Simulation summary

Q: What does HSE06 give for ordered Hg0.5Cd0.5O (C2/m) (carriers: both) (remark: or more)?
A: The minimum same-k energy spacing from the lowest conduction band to the next near the conduction band minimum in HSE06 is 3 eV.

Task: estimate the HSE06 result for cubic BaSnO3 (Pm-3m) (remark: or more).
Answer: minimum same-k energy spacing from the lowest conduction band to the next near the conduction band minimum in HSE06 3 eV